Computed values

According to GGA-PBEsol, wurtzite Al0.67Sc0.33N with C on 4.17% of the anion sites and O on 4.17% of the anion sites (stress-free, one quasi-random Al32Sc16C2N44O2 cell) (remark: the same calculation in r2SCAN+rVV10 missed its lab check) has a basal-plane high-frequency permittivity ε∞,11, 3 ∥ c of 5.48 and an ε∞,∥ of 5.93.

At the PBE0-D3(BJ)//ωB97X-D3(BJ) level, the gas-phase ion-pair formation e⁻ + Se(SiMe3) → Se⁻ + SiMe3⁺ + e⁻ (remark: not checked against measurements) shows a thermodynamic threshold (T = 0 K) of 7.68 eV.

According to HSE, interstitial Zn in ZrO2 [Pca21] (remark: this charge state isn't settled) has a d_min(Zn–O), q = +2 of 1.91 angstrom, a d_min(Zn–O), q = 0 of 1.96 angstrom, a d_min(Zn–O), q = -1 of 1.99 angstrom and a d_min(Zn–O), q = -2 of 1.99 angstrom.

According to HSE, Ni3Ti-type Pt₃Ti (r2SCAN structure) has a ballistic conductance per unit area across the (0001) plane of 0.0952 ×10¹⁵ S/m², a ballistic conductance per unit area across the (101̄0) plane of 0.0464 ×10¹⁵ S/m², a ballistic conductance per unit area across the (112̄0) plane of 0.0470 ×10¹⁵ S/m² and a ballistic conductance per unit area across the (101̄1) plane of 0.0606 ×10¹⁵ S/m².

At the rev-vdW-DF2 on r²SCAN+rVV10 geometries level, Ti adatom on a free-standing h-BN monolayer with a 21.8° 5-7 grain boundary with B-B bonds (remark: the same calculation in r2SCAN+rVV10 missed its lab check) shows an adsorption energy at the most stable site, relative to the isolated atom (positive = bound) of 1.51 eV, an ETS (through-sheet penetration, free atom = 0) of 0.51 eV, a relative energy of the deepest site (zero: adatom on pristine sheet) of -0.60 eV and a ΔETS for passing through the sheet (ref. adatom on pristine sheet) of 1.42 eV.

According to transition-state theory on rev-vdW-DF2//r²SCAN+rVV10, tetrakis(dimethylamido)hafnium adsorbed on a full inhibitor layer of methanesulfonic acid (bound by MeSO3H + OH* → CH3SO3* + H2O; 3.4 per nm²) on amorphous SiO2 with 4.1 OH per nm² (1.45 nm² cell, gas at 10 Pa) (remark: not checked against measurements; one patch of a glass that a learned potential made; the adsorbed precursor has a lower state, perhaps behind a barrier; the slab has a lower form; with estimated vibrations) has a base-10 logarithm of the equilibrium fractional coverage of the intact adsorbate at 250 °C, without reactions of -11.9.

According to transition-state theory on r²SCAN+rVV10, one Xe atom in non-crystalline silicon oxycarbide containing 9 atom % C but no H (simulation cell Si₄₂C₁₀O₆₄) (at one cell's bottleneck, in a ring of 10 Si, 1 C and 9 O atoms, centred 2 Å from the nearest atom of the undisturbed glass, closest contact Xe to O 2.75 Å) (remark: not checked against measurements; the glass is a bond-switching model; uncertain by an order of magnitude or more; a real film may be far more permeable) has a cell-specific log10 permeability (mol/(m s Pa), dilute gas, T = 200 °C) of -36.5, a cell-specific log10 permeability (mol/(m s Pa), dilute gas, T = 400 °C) of -29.9 and a cell-specific log10 permeability (mol/(m s Pa), dilute gas, T = 900 °C) of -23.2.

At the HSE06-D3(BJ)//r²SCAN+rVV10 level, the etch step (*N)2SiF2 + CHF3(g) → (*N)SiF3 + *N(CHF2) (CHF3 breaking the Si-N back bond; once the site has reacted with 1 HF) on amorphous Si₃N₄ with 4.3 × 10¹⁴ F/cm² and 4.3 × 10¹⁴ NH/cm² (at the Si that starts bonded to F at 1.58, F at 1.58, N at 1.72 and N at 1.74 Å, whose 1.72 Å bond breaks, 1.16 nm² cell) (remark: not checked against measurements; one patch of a glass that a learned potential made; one site of one small amorphous model; the surface is metastable, as it has a lower form) shows an adsorption energy ΔE_ads of the unreacted species (more negative = more strongly bound) of -0.35 eV and a reaction energy ΔE at the best site identified (product minus isolated reactants) of -0.89 eV.

According to HSE, a vacancy of O in HfSiO4 [I41/amd] (charge -1, spin 1/2, about Cs symmetry, nucleus: O with 1 Si at 1.63 Å and 2 Hf at 2.11 to 2.22 Å, 2.22 Å from the atom with the most spin) (remark: this charge is never the stable one) has a net p-electron spin within the atom's projector augmented-wave sphere of 0.001 electrons.

According to harmonic transition-state theory on r²SCAN+rVV10//rev-vdW-DF2, the reaction Ti(N(CH3)2)3(Cp)* → Ti(cyclo[CCHCHCHCH])(N(CH3)2)3* + H* on Si-terminated C54-TiSi2(111) (remark: the same calculation in rev-vdW-DF2 missed its lab check on barriers; the surface itself rearranges; no saddle, as the path falls straight to the products) has a log10 k_fwd (s⁻¹) at 200 °C of 1.2, a log10 k_fwd (s⁻¹) at 300 °C of 3.1, a log10 k_fwd (s⁻¹) at 400 °C of 4.4, a log10 of the reverse rate constant in s⁻¹ at 300 °C, per site at unit coverages of 3.1 and a log10 of the reaction probability per gas-surface collision at 300 °C of -6.2.

At the r²SCAN-D4//ωB97X-D3(BJ) level, the gas-phase dissociative ionization e⁻ + BMe2(OAc) → BMe2 + OAc⁺ (rearranged) + 2 e⁻ (remark: not checked against measurements) shows a thermodynamic threshold (T = 0 K) of 13.24 eV.

According to r²SCAN on r²SCAN+rVV10 geometries, a substrate-free HfO₂ film 5 cation layers thick, cut parallel to the (101) plane of the tetragonal P42/nmc crystal (indexed on a 3.6 × 3.6 × 5.2 Å cell, with 3 H2O taken up on each face per 45 Å² cell) (remark: not checked against measurements; it may have no barrier to the lower form; sensitive to the arrangement of H; only metastable) has an absolute electrostatic potential energy difference between the vacuum regions on either side of the slab of 0.00 eV.

At the PBE0-D3(BJ)//ωB97X-D3(BJ) level, the gas-phase dissociative ionization e⁻ + BiBr3 → BiBr2 + Br⁺ + 2 e⁻ (remark: not checked against measurements) shows a thermodynamic threshold (T = 0 K) of 14.34 eV.

According to harmonic transition-state theory on rev-vdW-DF2, the decomposition of surface-bound Ru(CH₂CHCHCH₂) to surface-bound Ru(CH₂CHCCH₂) and hydrogen adatom on Ru(101̄5) (remark: this method missed its lab check on barriers) has a log10 k_fwd (s⁻¹) at 200 °C of 4.4, a log10 k_fwd (s⁻¹) at 300 °C of 5.9, a log10 k_fwd (s⁻¹) at 400 °C of 7.0 and a log10 of the reverse rate constant in s⁻¹ at 300 °C, per site at unit coverages of 6.1.

According to ωB97M-V/SMD//B3LYP-D4, the aqueous cleavage of the Si-Cl bond of Si(OSiH3)2(OH)-Cl (a cluster model of SiO2 with leftover Cl) by water (helped by HF) (3 further explicit waters, etchant at 1 mol/L, associative path) (remark: this method missed its lab check) has a reactant-complex free energy at 25 °C, referenced to the free reactants of 27.4 kJ mol⁻¹, a Gibbs free energy difference ΔG at 25 °C of transition state 1 (Si-O formation accompanied by H transfer) with respect to the sum of the isolated reactants of 47.0 kJ mol⁻¹, a ΔGIM relative to the sum of the isolated reactants (adduct intermediate, T = 25 °C) of 36.3 kJ mol⁻¹, a Gibbs free energy of TS2 (Si–Cl bond cleavage with H transfer) relative to the separated reactants at 25 °C of 42.5 kJ mol⁻¹ and a ΔG(separated reactants → product complex) at 25 °C of -10.9 kJ mol⁻¹.

At the harmonic transition-state theory on optB88-vdW//rev-vdW-DF2 level, the reaction Al(N(CH3)2)3Cl* → Al(N(CH3)2)3* + Cl* on Al-terminated Al3Ta(110) (remark: the same calculation in rev-vdW-DF2 missed its lab check on barriers) shows a log10 k_fwd (s⁻¹) at 200 °C of 6.2, a log10 k_fwd (s⁻¹) at 300 °C of 7.6, a log10 k_fwd (s⁻¹) at 400 °C of 8.5 and a log10 of the reverse rate constant in s⁻¹ at 300 °C, per site at unit coverages of 4.2.

At the r²SCAN+rVV10 level, rock salt AlN with Mg on 8.33% of the cation sites and O on 8.33% of the anion sites (stress-free, one quasi-random Al44Mg4N44O4 cell) shows a cell volume normalised by the number of cation sites of 16.63 Å3.

At the ωB97M-V//ωB97X-D3(BJ) level, the breakup of the free negative ion IrOBr₃⁻ into IrOBr₂ and Br⁻ fragments (remark: not checked against measurements) shows a dissociation energy (T = 0 K) of 2.05 eV.

At the RPBE on r²SCAN+rVV10 geometries level, single Cu atom on suspended monolayer h-BN with a B monovacancy, 2% biaxial tension applied (remark: the same calculation in r2SCAN+rVV10 missed its lab check) shows an adsorption energy at the most stable site, relative to the isolated atom (positive = bound) of 5.46 eV, an ETS (through-sheet penetration, free atom = 0) of -4.70 eV, a relative energy of the deepest site (zero: adatom on pristine sheet) of -5.55 eV and a ΔETS for passing through the sheet (ref. adatom on pristine sheet) of -4.79 eV.

According to HSE, a Si dangling bond (backed by three Si, a centre of the Pb family) near the interface of Si₀.₇₅Ge₀.₂₅(110)/SiO₂ interface with Si₀.₇₅Ge₀.₂₅ pseudomorphically strained to Si (0.9 Å into the Si0.75Ge0.25 from interface 1, total charge 0, reaction: Si• + H2 → Si-H + H) (remark: one path at one site in one model; the released atom ends up bonded, not free; this method missed its lab check) has a transition-state energy, ETS, with the bare neutral dangling bond and H₂ in the gas phase as the energy zero of 1.19 eV and a reaction energy for infinitely separated reactants and products of 1.10 eV.

At the r²SCAN+rVV10//rev-vdW-DF2 level, the reaction 7/3 Al(CH3)3(g) + TiF4(g) → TiAl(s) + 4/3 AlF3(g) + 7/2 C2H6(g) (remark: this method missed its lab check, putting depositions too far uphill) shows an electronic contribution to the reaction energy of -2.30 eV, a Gibbs reaction energy at 200 °C, all gases at 1 bar each of -2.16 eV, a Gibbs reaction energy at 300 °C, all gases at 1 bar each of -2.18 eV and a Gibbs reaction energy at 400 °C, all gases at 1 bar each of -2.19 eV.

According to r²SCAN, a Zn atom (bonded to 3 O; to 4 O without the defect; 2.92 Å from the defect) at an O vacancy (charge 0; the missing O was bonded to 1 In and 2 Zn; nearest metals In at 1.7 Å, Zn at 1.7 Å, Zn at 2.9 Å, Ga at 3.1 Å and Ga at 3.3 Å) in reduced-density amorphous InGaZnO₄ (ρ = 5.24 g cm⁻³) (remark: not checked against measurements; a learned potential made the glass; with the core hole its sign may differ) has a Zn 1s XPS binding energy shift (initial-state approximation) referenced to the mean of all Zn sites in the defect-free film of 1.05 eV and an initial-state ΔBE(Zn 1s) vs. the same atom without the defect of 1.26 eV.

At the r²SCAN+rVV10 level, the band of the bend of SiH bonded to Cl and two Si (the higher in wavenumber of 2 such; one mode per cell) at the reacting site before the step Cl* + H* → HCl(g) (with both atoms from the first of two neighbouring top atoms that aren't dimerised (SiH-Cl and SiH-H); each site atom also has an outer H) on otherwise H-terminated Si(001)-2×1 (2.4 nm² cell) (remark: not checked against measurements; this method's intensities are noisy on Si and Ge, and weak ones by twofold or more) shows an IR intensity per cell with the field normal to the surface of 16 km/mol.

According to r²SCAN on r²SCAN+rVV10 geometries, a surface Co atom (bonded to 9 Co, and to In of the adsorbate; level with the adsorbate-free surface's top heavy atom; one of 3 alike) beside reacted InMe3 (split into CH3In (on Co) and 2 × CH3 (on Co)) on pristine cobalt (0001) substrate (coverage 1.19 per nm²) (remark: other products may be lower) has a Bader effective charge of cobalt in the ground state of -0.08 e, a QTAIM charge of Co in the presence of the core hole, including the hole's charge of -0.17 e, a local spin magnetic moment on Co in the ground state of 1.81 μB and a spin magnetic moment localised on the cobalt site with the core-level vacancy present of 0.47 μB.

At the r²SCAN+rVV10 level, the 180° domain wall on (11-20) in wurtzite Zn0.583Mg0.417O (the armchair inversion boundary, one random arrangement of 240 sites) shows a single-domain lattice constant a of 3.242 angstrom and a c (single domain) of 5.146 angstrom.

At the B2GP-PLYP-D3(BJ)//ωB97X-D3(BJ) level, gaseous Ge(NCO)4 (name: tetrakis(isocyanato)germane) (remark: not checked against measurements) shows a vertical ionization potential of 11.40 eV, an adiabatic ionization potential of 10.90 eV, an EA (adiabatic) of 1.64 eV and an E(neutral) − E(anion) at the anion's equilibrium geometry of 3.80 eV.

At the r²SCAN level, antiperovskite CInTi₃ (r2SCAN structure) shows a ballistic conductance per unit area across the (001) plane of 0.467 ×10¹⁵ S/m², a ballistic conductance per unit area across the (110) plane of 0.441 ×10¹⁵ S/m² and a ballistic conductance per unit area across the (111) plane of 0.439 ×10¹⁵ S/m².

According to r²SCAN, an O atom (bonded to 2 Ga and 1 Zn; 2.94 Å from the defect) at an O vacancy (charge +2; the missing O was bonded to 1 In, 1 Ga and 2 Zn; nearest metals In at 2.4 Å, Zn at 2.5 Å, Zn at 2.8 Å, Ga at 3.0 Å and Ga at 3.3 Å) in amorphous oxide with a metal composition of In:Ga:Zn = 1:3:2 (remark: not checked against measurements; a learned potential made the glass; without the cell's charged background, about 0.2 eV higher per unit of positive charge; with the core hole its sign may differ) has an O 1s XPS binding energy shift (initial-state approximation) referenced to the mean of all O sites in the defect-free film of 0.03 eV and an initial-state ΔBE(O 1s) vs. the same atom without the defect of 0.16 eV.

At the r²SCAN level, Ge:Al (Fd-3m, [Al] = 6.8×10²⁰ cm⁻³, 1.56% of Ge sites) (periodic array of neutral dopants, at the undoped r2SCAN lattice, no spin-orbit coupling, conduction band edge taken at L) (remark: not checked against measurements) shows a doping-induced shift of the lowest level of the split conduction band edge of 0.033 eV, a spectral weight of the lowest level formed by splitting of the conduction band edge Ec of 74 %, a shift of the second-lowest split CBM level upon doping of 0.241 eV and a spectral weight (split conduction band edge, 2nd-lowest level) of 15 %.

At the optB88-vdW//rev-vdW-DF2 level, the Cu(111) surface reaction cyclo[CH(O)CH₂CH₂CHCHCH₂CH₂CH]* → 1,5-cyclooctadiene* + O* (cod: 1,5-cyclooctadiene) (remark: the same calculation in rev-vdW-DF2 missed its lab check) shows a forward activation barrier from the adsorbed reactant of 0.70 eV.

At the ωB97M-V//ωB97X-D3(BJ) level, the gas-phase dissociation PMe2(NCO)⁻ (in loosely held pieces) → PMe2 + NCO⁻ (remark: not checked against measurements; the ion is at best metastable; a dipole-bound anion wouldn't show in this basis) shows a dissociation energy (T = 0 K) of 0.41 eV.

According to r²SCAN, the 104° asymmetric (2 3̄ 5)/(1̄ 0 1̄) grain boundary in NiSi (structure type MnP) decorated with O interstitials (site ranked 19 of 156 from the most stable by a learned potential, 0.79 solute atoms per nm²) (remark: not checked against measurements; may depend on the cell's size) has a ΔE_seg relative to the lowest-energy bulk site in NiSi (negative values favor segregation) of -1.22 eV.